Simulation summary

PBEsol gives tetragonal TaRuNiCu (space group #119) a formation energy of -0.2 eV per atom.

BLYP predicts that hexagonal Ti$_2$RhPtGa$_2$ (space group #187) (+2.4% biaxial strain parallel to (0001)) has a volume of 16 Å³ per atom.

PBEsol predicts that Ga5PAs4 (space group R3m) has a volume of 22 Å³ per atom.

PBEsol+DMFT predicts that Co2FePb (space group Fm-3m) has a calculated band gap of 0.0 eV.

r²SCAN+D3(BJ) predicts that rhombohedral In$_2$Al$_5$P$_3$Bi$_4$ (space group #160) has a volume of 28 Å³ per atom.

PBEsol gives Sr2AlO3H (space group I4mm) a calculated band gap of 3.8 eV.

PBEsol gives In3Ga5N8 (space group P3m1) a hole mass (harmonic mean over directions) of 0.297 m_e, a shear modulus (Hill average) of 77.11 GPa, a Young's modulus (Hill average) of 199.6 GPa, an elastic constant C11 of 267.7 GPa and an elastic constant C12 of 108.9 GPa.

rVV10 predicts that monoclinic ZnN$_2$F$_2$ (space group #12) (remark: without LO-TO splitting) has a highest zone-center phonon of 2323 cm⁻¹.